At the MACE-MPA-0 (machine-learned potential) level, ordered FeMn2In0.75Ga0.25 in Pm-3m shows a Voigt–Reuss–Hill shear modulus of 42.86 GPa, a Hill Young's modulus EH of 114.0 GPa, a second-order elastic constant C11 of 126.2 GPa, a second-order elastic constant C12 of 104.0 GPa, a second-order elastic constant C44 of 95.97 GPa and a ν_VRH of 0.330.